Formula, Space group, Case, Theory, "Frequency of the lowest-lying optic mode at the Brillouin-zone centre (r²SCAN, imaginary taken as negative) [cm⁻¹]", Highest optical phonon frequency at the Gamma point calculated with r2SCAN without LO/TO splitting [cm⁻¹], "ω_min at cell-doubling q-points (r2SCAN, negative if imaginary) [cm⁻¹]", "Phonon ω_min (r2SCAN, negative if imaginary, else 0) [cm⁻¹]", Phonon cutoff frequency from r2SCAN [cm⁻¹], Mean vibrational frequency from the r²SCAN functional [cm⁻¹]
Ni5SiSe2, I4/mmm, -, "r²SCAN+rVV10, harmonic", 95, 336, 28, 0, 367, 212
orthorhombic Bi₂O₂S, "Pnnm, orthorhombic", element: O, "r²SCAN+D4, harmonic", 15, 548, 12, 0, 548, 218